First-principles data

According to optB86b-vdW, BiPb4 (R-3m) has a V/N of 31.0 Å^3/atom. According to r2SCAN+rVV10, orthorhombic CaO3Zr (Pnma) has a magnetic moment per atom of 0.00 Bohr magnetons per atom. At the a model fitted to full electron-phonon transport (PBEsol, on bands fitted to HSE06's) level, AsK2S3 (C2/m) shows a maximum n-type power factor (direction-averaged, from a model fitted to full matrix elements) of 1.2 μW/(cm K²). According to r2SCAN+rVV10, the (112) surface of Ga2GeSe (I-42d) has a surface formation energy of 0.88 J m-2. At the a photodiode's simulation (drift-diffusion, with HSE06's gap and AMSET on r2SCAN's bands) level, α-Hf2O9P2 shows an efficiency-bandwidth product of 0.00 GHz and a QE at 248 nm of 0.00 %. According to HSE06, In2AlN3 (Cmc21) has a computed band gap of 2.06 eV. At the r²SCAN level, the (01-11) surface of Na2Sr2Ag15 (R-3m) shows a surface formation energy of 0.75 J m-2. At the PBEsol, from the optical spectrum level, N4Ta3Zr (Pm-3m) (wavelength: 633, thickness: 10) shows a ħω_p (Drude) of 10.15 eV.